Simulation summary

We ran DFT (r2SCAN) on neutral Zr on the Y site in Zr2Y2N3 [P-1] (35-atom cell, from the pure elements) and found that its defect formation energy is 0.07 eV. When K2CuBrCl6 [I4/mmm] is calculated with DFT (r2SCAN), the energy of formation is -1.13 eV per atom. When the (11-20) Al3GaAs3Sb surface [P3m1] (4.1 Å film) is calculated with DFT (PBEsol), the ionization potential is 5.56 eV. We ran vdW-DF3-opt1 on the (010) MnP-type IrSi surface (4.9 Å film) and found that its density of states within about 0.2 eV of the Fermi level is 0.443 states/eV per atom. When the (010) AlCu2Pt surface [C2/m] (5.5 Å film) is calculated with DFT (r2SCAN), the work function is 4.50 eV. We ran SevenNet-0 (machine-learned potential) on Ta5Mo [Cmmm] and found that its bulk modulus is 212 GPa. We ran DFT (PBEsol) on Ga2MgPt2 [Cm] and found that its density of states within about 0.4 eV of the Fermi level is 0.338 states/eV per atom and its energy of mixing from Pt2Mg3 and Pt2Ga3 in the P-3m1 structure is -55.89 meV/atom. We ran optB88-vdW on an Ir substitutional on Nb in CrB-type NbB [Cmcm] (1 in 14) (remark: doubtful: it includes the strain energy of another functional's geometry) and found that its substitution energy is 1.77 eV.